Simulation summary

Task: estimate the PBEsol result for perovskite CaTiO3 with 1 Ca replaced by La and 1 Ti by Ga in a supercell of 8 formula units (single SQS, zero stress, space group P1, pseudocubic axes with a ≤ b ≤ c) (remark: not checked against measurements; the perovskite cell's tilts and polarity may come from its cation order).
Answer: mean angle subtended at a shared anion by adjacent octahedral cations 154.4 deg and largest cell-angle deviation Δθ_max from 90° 1.0 deg